{"compound": "Hf2ZrCBN", "space_group": "Pm", "system": "1 + 1 superlattice", "method": "GGA-PBEsol", "average distance d_avg from N to the 6 nearest atoms [angstrom]": 2.323, "average distance d_avg from B to the 6 nearest atoms [angstrom]": 2.335}